According to DFT (r2SCAN), Y3Mg7 (C2/m) has an absorption cross section per unit volume of a small sphere in water from 400 to 700 nm of 20 μm²/μm³ and an absorption cross section per unit volume of a small sphere in water from 700 to 1350 nm of 5.6 μm²/μm³.
According to r2SCAN+rVV10, Y₄Te₅Se (C2/m) has an E_form of -1.7 eV atom⁻¹.
According to r2SCAN+U, Li₆CrCl₈ (I4/mmm) has a magnetic moment per atom of 0.3 Bohr magnetons per atom.
At the hybrid DFT (HSE06) level, Na₂SrV₂O₇ (R32) shows a calculated minimum direct energy gap of 5.19 eV and a calculated energy gap including spin-orbit interaction of 5.16 eV.
According to DFT (r2SCAN), La4Cu2N (C2/m) has a dNN(La–N) of 2.57 Å and a Cu–Cu nearest-neighbor distance of 2.64 Å.
At the DFT (r2SCAN) level, YZn3P3 (P63/mmc) shows an electron occupation of the 4d subshell per yttrium atom of 2.0, an electron occupation of the 3d subshell per zinc atom of 10, a Zn 3d-band center vs. VBM (occupied states) of -7.52 eV, an electron occupation of the 3p subshell per phosphorus atom of 4.5 and a P 3p-band center vs. VBM (occupied states) of -3.17 eV.
At the DFT (r2SCAN) level, Fe₃Pd₄Cu (P4/mmm) shows an average interband ε₂ between 800 and 2500 nm of 28.
At the DFT (r2SCAN) level, Y6SiP2Se3 (C2/m) shows a dNN(Y–P) of 2.79 Å, a dNN(Y–Si) of 2.81 Å and a dNN(Y–Se) of 2.94 Å.
According to r2SCAN+rVV10, Pa₂N₃Cl (C2/m) has a me* of 5.80 m_e.
According to r2SCAN+rVV10, Ba₂(C₂O₄)₂·7H₂O (C2/c) has a conduction-band effective mass at 3° from the a axis of 14 m_e and an electron mass parallel to the b-axis of 42 m_e.
According to r2SCAN+U, Sr₈Co₄Fe₄O₂₃ (Imm2) has an electron occupation of the 3d subshell per cobalt atom of 6.8, a mean energy of the filled cobalt 3d states measured from the Fermi level of -4.64 eV, an electron occupation of the 3d subshell per iron atom of 5.6, a mean energy of the filled iron 3d states measured from the Fermi level of -5.99 eV, an electron occupation of the 2p subshell per oxygen atom of 5.1 and a mean energy of the filled oxygen 2p states measured from the Fermi level of -2.62 eV.
At the DFT (r2SCAN) level, Ba₂ZnGa₃Sn₄ (P4̄m2) shows a stiffness coefficient c11 of 71.5 GPa, a stiffness coefficient c12 of 46.9 GPa, a stiffness coefficient c13 of 27.2 GPa, a stiffness coefficient c33 of 82.7 GPa, a stiffness coefficient c44 of 31.3 GPa and a stiffness coefficient c66 of 20.1 GPa.